{"formula": "CaH4Yb", "sg": "P21/m, no. 11", "xc": "HSE06 hybrid DFT", "calculated least direct gap [eV]": 2.04}